At the HSE06 level, Li47MoO24 in Pm shows a theoretical E_gap of 2.67 eV.